DFT results

* tetragonal ScRhZn2 in I4/mmm: PET-OMat-S (machine-learned potential) (remark: without LO-TO splitting) highest Γ-point phonon frequency 267 cm-1
* AuSnSb2 in Cmmm, at 1 GPa: rev-vdW-DF2 (remark: without LO-TO splitting) highest Γ-point phonon frequency 136 cm-1
* cubic Mg3HgS4 in P-43m, (110) biaxial strain, ε = +3%: r²SCAN (remark: without LO-TO splitting) highest Γ-point phonon frequency 326 cm-1
* hexagonal HfPdGa in P-6m2: HSE (remark: without LO-TO splitting) highest Γ-point phonon frequency 235 cm-1
* rhombohedral BaLa2TiO6 in R3: MACE-MPA-0+D3(BJ) (machine-learned potential) (remark: without LO-TO splitting) highest Γ-point phonon frequency 574 cm-1
* trigonal CdHgSeTe in P3m1: GGA-PBEsol (remark: without LO-TO splitting) highest Γ-point phonon frequency 178 cm-1
* LaCu4Zn2 in I4/mmm: GGA-PBEsol (remark: without LO-TO splitting) highest Γ-point phonon frequency 245 cm-1
* TaNbAs4 in Cm, +1.5% uniaxial strain along [001]: r²SCAN (remark: without LO-TO splitting) highest Γ-point phonon frequency 279 cm-1
* tetragonal HfZrLi2 in P4mm: r²SCAN (remark: without LO-TO splitting) highest Γ-point phonon frequency 341 cm-1
* hexagonal Co3N in P6_322, +1.5% uniaxial strain parallel to [0001]: r²SCAN (remark: without LO-TO splitting) highest Γ-point phonon frequency 548 cm-1
* tetragonal LaTiPt2Ga in I-4m2: GGA-PBEsol (remark: without LO-TO splitting) highest Γ-point phonon frequency 244 cm-1
* rhombohedral Ga2Al5P7 in R3m: PET-OMat-S+D3(BJ) (machine-learned potential) (remark: without LO-TO splitting) highest Γ-point phonon frequency 481 cm-1